1. IrCp(CO)₂-based thermal ALD of Ir on the Ir(100) substrate with H2 as the reactant gas, doses: 10 Pa for 2 s then 100 Pa for 10 s, with 5 s purges: a mean-field microkinetic model on optB88-vdW//rev-vdW-DF2 (worse than guessing on published processes) (remark: this model missed its lab check; the precursor already loosens a ligand as it lands; the model has no sink for the precursor's carbon, so any that stays limits growth; no growth of Ir, with solid C favoured; that may be false, as this functional puts deposition too far uphill) net Ir loading per cycle at T = 100 °C 0.00 atoms/nm², net Ir loading per cycle at T = 200 °C 0.031 atoms/nm²